crystal; space group; method; remark; lattice thermal conductivity anisotropy κ_max/κ_min at 300 K (r2SCAN+U); r2SCAN+U phonon thermal conductivity at 300 K in the direction of poorest heat conduction [W/(m K)]; average lattice thermal conductivity at 300 K from the Boltzmann transport equation with r2SCAN+U [W/(m K)]; lab value
Mg4VO5; I4/m; Boltzmann equation in r²SCAN+U; without scattering by spins; 1.04; 33.13; 33.58; -
tavorite vanadium fluorophosphate; -; Boltzmann equation in r²SCAN+U; without scattering by spins; 2.45; 4.94; 9.05; -
manganese(II) iodate; #4; Boltzmann equation in r²SCAN+U; without scattering by spins; 1.91; 1.18; 1.84; -
MoCu2O5; #12; Boltzmann equation in r²SCAN+U; without scattering by spins; 2.86; 1.17; 1.99; -
V4Mn3Cs3O16; #2; Boltzmann equation in r²SCAN+U; without scattering by spins; 3.38; 0.38; 0.87; -
SnFeNaO4; #26; Boltzmann equation in r²SCAN+U; without scattering by spins; 2.65; 4.38; 6.82; -
BiNiO5As; #2; Boltzmann equation in r²SCAN+U; without scattering by spins; 1.39; 4.05; 4.90; -
MnO2; I4/m; Boltzmann equation in r²SCAN+U; without scattering by spins; 3.09; 35.97; 61.02; thermal conductivity 0.65 W/(m K) (α, 300 K, n-type, hydrothermally synthesized sample)
triclinic nickel metavanadate; -; Boltzmann equation in r²SCAN+U; without scattering by spins; 1.47; 4.65; 5.79; -
TiNiLa2O6; #14; Boltzmann equation in r²SCAN+U; without scattering by spins; 1.2; 3.75; 4.21; -
ScCu2O4; #15; Boltzmann equation in r²SCAN+U; without scattering by spins; 1.39; 11.42; 13.24; -
NiBiO4; #109; Boltzmann equation in r²SCAN+U; without scattering by spins; 1.56; 6.53; 7.74; -
Ba2CoS3O9; #2; Boltzmann equation in r²SCAN+U; without scattering by spins; 1.51; 0.85; 1.07; -
alpha-copper(II) orthovanadate; -; Boltzmann equation in r²SCAN+U; without scattering by spins; 2.84; 1.45; 2.82; -
Mn5OF11; #1; Boltzmann equation in r²SCAN+U; without scattering by spins; 1.64; 1.02; 1.36; -
Mn3V2O8; Cmce; Boltzmann equation in r²SCAN+U; without scattering by spins; 1.23; 3.68; 4.07; -